{"formula": "CdCu2GeSe2Te2", "sg": "Fmm2, orthorhombic", "xc": "r2SCAN", "remark": "doubtful: the gap is so narrow that the bands may be crossed or inverted", "calculated band gap [eV]": 0.02}
{"formula": "BiCoS", "sg": "Pmn21, orthorhombic", "case": "biaxial ε∥ = +2.25%, (010) plane", "xc": "r2SCAN+SOC", "calculated band gap [eV]": 0.00}
{"formula": "MoWGe2Si2", "sg": "Amm2, orthorhombic", "xc": "HSEsol", "calculated band gap [eV]": 0.00}
{"formula": "KNaZn2As2", "sg": "P-3m1", "case": "on the lattice of KNaZn2P2", "xc": "PBE0-1/3", "calculated band gap [eV]": 2.71}
{"formula": "KSbSe2", "sg": "C2/c, monoclinic", "case": "constrained to the KSbS2 lattice", "xc": "HSE06", "calculated band gap [eV]": 1.56}
{"formula": "BiCdTlCl6", "sg": "P312, trigonal", "xc": "evGW0@PBEsol", "calculated band gap [eV]": 5.41}
{"formula": "SnGeO4", "sg": "I-4m2", "xc": "GW (G0W0 from r2SCAN)", "calculated band gap [eV]": 3.55}
{"formula": "hafnon (HfSiO4)", "xc": "SCAN0", "calculated band gap [eV]": 8.24, "lab value": "HfSiO4 (amorphous): band gap = 6.0 eV"}
{"formula": "BeCs2O2", "sg": "I4/mmm, tetragonal", "xc": "GW (G0W0 from HSE06)", "calculated band gap [eV]": 5.25}
{"formula": "CaPbHf2O6", "sg": "Imm2", "case": "+3% biaxial strain in the (100) plane, other dimensions held", "xc": "MS2", "calculated band gap [eV]": 3.35}
{"formula": "ordered Mg0.75Cd0.25Se", "sg": "R-3m, rhombohedral", "xc": "HSEsol", "calculated band gap [eV]": 1.83}
{"formula": "Mg2SiGeSe6", "sg": "R3", "xc": "HSE12s", "calculated band gap [eV]": 1.08}